DFT results

We ran DFT-LDA on CdCu₄Sc (No. 216) (biaxial ε_∥ = -1.2%, (110) plane) and found that its mean atomic volume is 13.2 A^3/atom.
We ran HSEsol on antiperovskite AlCY₃ and found that its theoretical E_gap is 0.00 eV.
When MgCdSi2P4 (I-4) is calculated with r²SCAN+rVV10, the formation energy from the elements is -0.40 eV per atom.
We ran DFT (PBEsol) on delta-Al₃Pd₂ (No. 164) and found that its wavenumber of the lowest-lying optical phonon at the Brillouin zone centre (negative if imaginary) is 146.1 cm⁻¹.